DFT results

Crystal	Symmetry	System	Method	Remark	Result
AlCu	-	slab cut parallel to the (100) plane, thickness ~11 Å, Sn replacing the outermost Al atoms	LDA	-	mean density of states in a window of roughly ±0.2 eV centred on EF 0.290 states/eV per atom
Ge2NbSi2W	#38	-	PBEsol	-	mean density of states in a window of roughly ±0.2 eV centred on EF 0.282 states/eV per atom
AlInNSb	#156	-	PBEsol	-	mean density of states in a window of roughly ±0.2 eV centred on EF 0.236 states/eV per atom
rock-salt aluminum arsenide	#225	-	LDA (VWN)	-	mean density of states in a window of roughly ±0.2 eV centred on EF 0.406 states/eV per atom; average electron speed at the Fermi level 7.399 10⁵ m/s
CoFe3(0 1 0) surface	#65	t_film = 8.1 Å	PBEsol	-	mean density of states in a window of roughly ±0.2 eV centred on EF 0.914 states/eV per atom; spin polarization near EF -52.38 %; maximum local spin moment 2.742 μ_B
GeNbSiTi(0 1 0) surface	#8	t_film = 3.6 Å	r2SCAN	-	mean density of states in a window of roughly ±0.2 eV centred on EF 0.649 states/eV per atom
Al4Ni3(0 0 1) surface	#12	t_film = 4.6 Å	PBE	-	mean density of states in a window of roughly ±0.2 eV centred on EF 0.649 states/eV per atom
CrN2Zr(1 1 0) surface	#123	t_film = 6.6 Å	PBEsol	-	mean density of states in a window of roughly ±0.2 eV centred on EF 0.299 states/eV per atom; spin polarization near EF 21.69 %; maximum local spin moment 2.523 μ_B
anti-rutile dititanium nitride(0 0 1) surface	-	t_film = 6.0 Å	r2SCAN+rVV10	-	mean density of states in a window of roughly ±0.2 eV centred on EF 0.973 states/eV per atom
rock-salt NbC	Fm-3m	-	PBE	-	mean density of states in a window of roughly ±0.2 eV centred on EF 0.356 states/eV per atom; average electron speed at the Fermi level 8.254 10⁵ m/s
AuCu2Sn(1 0 0) surface	#40	t_film = 6.5 Å	PBE+rVV10L	-	mean density of states in a window of roughly ±0.2 eV centred on EF 0.397 states/eV per atom
GePbSnTe4	#160	two-dimensional (2D) nanosheet, thickness of 2 layers	rev-vdW-DF2	-	mean density of states in a window of roughly ±0.2 eV centred on EF 0.584 states/eV per atom
Al4Co(0 0 1) surface	#87	t_film = 5.7 Å	optB88-vdW	doubtful	mean density of states in a window of roughly ±0.2 eV centred on EF 0.979 states/eV per atom
WSiC2	R3m	(11-20) surface, 9.3 Å film	PBEsol	-	mean density of states in a window of roughly ±0.2 eV centred on EF 0.400 states/eV per atom
ScSe	-	(110) film, about 12 Å thick, with S for the outermost Se	PBE	-	mean density of states in a window of roughly ±0.2 eV centred on EF 0.586 states/eV per atom
C2NbZr	#166	-	PBEsol	-	mean density of states in a window of roughly ±0.2 eV centred on EF 0.315 states/eV per atom; average electron speed at the Fermi level 6.336 10⁵ m/s
orthorhombic iron ditelluride(0 1 0) surface	-	t_film = 12.2 Å	LDA	doubtful	mean density of states in a window of roughly ±0.2 eV centred on EF 0.780 states/eV per atom
Ru (ruthenium metal)	-	(10-10)-oriented surface, t_film = 14.0 Å	r2SCAN	-	mean density of states in a window of roughly ±0.2 eV centred on EF 1.203 states/eV per atom
CrB-type nickel monoboride(0 0 1) surface	-	t_film = 4.5 Å	PBEsol	-	mean density of states in a window of roughly ±0.2 eV centred on EF 0.286 states/eV per atom
NbSi6Ta2	-	slab cut parallel to the (001) plane, thickness ≈ 13 Å, indexed as {0001} in the underlying hexagonal cell	PBEsol	-	mean density of states in a window of roughly ±0.2 eV centred on EF 0.652 states/eV per atom
NiSi (nickel monosilicide)	-	slab cut parallel to the (010) plane, thickness ~8 Å, Pd replacing the outermost Ni atoms	PBE	-	mean density of states in a window of roughly ±0.2 eV centred on EF 0.244 states/eV per atom
Ag2CdLi	-	slab cut parallel to the (110) plane, around 9 Å in thickness	PBE	-	mean density of states in a window of roughly ±0.2 eV centred on EF 0.388 states/eV per atom
Ta2VCN2	Amm2	-	LDA	-	mean density of states in a window of roughly ±0.2 eV centred on EF 0.203 states/eV per atom
GeNiSi	#216	-	PBE	-	mean density of states in a window of roughly ±0.2 eV centred on EF 0.347 states/eV per atom; average electron speed at the Fermi level 7.632 10⁵ m/s
CeFeCoGe2	I-4m2	-	PBE	-	mean density of states in a window of roughly ±0.2 eV centred on EF 1.036 states/eV per atom
B2 AgSc(1 1 0) surface	#221	t_film = 9.6 Å	PBEsol	-	mean density of states in a window of roughly ±0.2 eV centred on EF 1.074 states/eV per atom
MnFeNi2	Pmmm	(110) surface, 6.3 Å film	PBE	-	mean density of states in a window of roughly ±0.2 eV centred on EF 0.895 states/eV per atom; spin polarization near EF -64.29 %; maximum local spin moment 3.735 μ_B
Co2NiSi6(1 1 0) surface	#71	t_film = 6.1 Å	LDA	-	mean density of states in a window of roughly ±0.2 eV centred on EF 0.310 states/eV per atom
Cd3Sc(0001) surface	#194	t_film = 9.8 Å	PBE	doubtful	mean density of states in a window of roughly ±0.2 eV centred on EF 0.691 states/eV per atom
O4PbRu(1 0 0) surface	#113	t_film = 7.1 Å	PBEsol	-	mean density of states in a window of roughly ±0.2 eV centred on EF 0.409 states/eV per atom
Ge2NiPt(0 1 0) surface	#26	t_film = 17.9 Å	PW91	-	mean density of states in a window of roughly ±0.2 eV centred on EF 0.430 states/eV per atom
NbPdS6Ta	#8	-	r2SCAN+rVV10	-	mean density of states in a window of roughly ±0.2 eV centred on EF 0.136 states/eV per atom